DFT results

Task: estimate the BEEF-vdW result for the (010) surface plane of monoclinic Sc6Ge2PTe3 [C2/m] (5.9 Å film).
Answer: computed band gap 0.00 eV

Task: estimate the PBEsol result for the (100) surface of Sc2Se2Te [Immm] (7.8 Å film).
Answer: computed band gap 0.70 eV

Task: estimate the HISS result for hexagonal Zr3NbC2N2 [P-6m2].
Answer: computed band gap 0.00 eV

Q: What does HSE06 give for a (001) film of NaSbS2 (about 11 Å thick, with Ag for the outermost Na)?
A: The computed band gap is 0.88 eV.

Q: What does HSE06 give for Ca2WSeO8 [P2/c]?
A: The computed band gap is 5.63 eV.

Task: estimate the HISS result for monoclinic In4AlP2Sb3 [Cm].
Answer: computed band gap 0.87 eV

Q: What does sX-LDA give for a sheet of RhGaSe3 [P21/m] (2 layers)?
A: The computed band gap is 1.41 eV.

Task: estimate the HSE06 result for RbBaBr3 [Pmmn].
Answer: computed band gap 5.28 eV